First-principles data

1. GaAg2LaS4 in #82: HSE12s bulk modulus K 52 GPa